DFT results

We ran TASK on Fr1 K1 Na1 Sb1 (P-3m1) and found that its electron band mass is 0.26 m_0. When Ge1 O4 W1 (Pnna) ((001) in-plane biaxial strain of -2%) is calculated with r²SCAN, the electron band mass is 1.49 m_0. We ran GLLB-SC on Bi4 Cs1 K2 Rb1 Sr4 (I4mm) ((001) in-plane biaxial strain of +0.8%) and found that its electron band mass is 0.21 m_0. We ran HLE17 on Cs3Rb2CuSbAs (R3m) and found that its electron band mass is 0.24 m_0. We ran r2SCAN+D3(BJ) on As2 Se1 Te2 (R-3m) and found that its electron band mass is 0.10 m_0. We ran r²SCAN on O6 Si2 Sn1 (C222) and found that its electron band mass is 0.62 m_0. When Ge1 La1 N2 O2 Y1 (P3m1) is calculated with LDA, the electron band mass is 0.52 m_0. When Ba1 La1 P1 Se1 (R3m) is calculated with LAK, the electron band mass is 0.42 m_0. We ran AM05 on cubic double perovskite ScPb2TaO6 (at p = 12 GPa) and found that its electron band mass is 0.26 m_0. We ran optPBE-vdW on Cd1 Hg1 Pb2 Se4 (P3m1) and found that its electron band mass is 0.11 m_0. We ran r²SCAN on I1 O6 Sr1 Tl1 (P312) and found that its electron band mass is 0.44 m_0. We ran WC on Hf3ZrO8 (R-3m) (at 15 GPa) and found that its electron band mass is 0.96 m_0.